First-principles data

| Crystal | System | Theory | Remark | Quadrupole coupling C_Q of ⁶⁷Zn [MHz] | Field-gradient asymmetry η |
|---|---|---|---|---|---|
| amorphous InGaZnO4 of low density (5.53 g/cm³) | Zn atom (bonded to 5 O; 3.64 Å from the defect) at an O vacancy holding one H (charge +1; as H on metal; the missing O was bonded to 2 In and 1 Zn; nearest metals In at 2.1 Å, In at 2.1 Å, Zn at 2.7 Å, Zn at 3.6 Å and Zn at 3.6 Å) | r²SCAN | such values missed their lab check; a learned potential made the glass | -14.2 | 0.80 |